CaNi2Si [P63/mmc], averaged over orientations, single crystal with fully diffuse surfaces
functional: RPBE + a Boltzmann size-effect model
remark: not checked against measurements; its bulk resistivity comes from a calculation that missed its lab check
295 K resistivity of a 5 nm-thick film: 39.3 μΩ-cm
295 K resistivity of a 10 nm-thick film: 29.8 μΩ-cm
295 K resistivity of a 20 nm-thick film: 24.7 μΩ-cm
295 K resistivity of a 50 nm-thick film: 21.8 μΩ-cm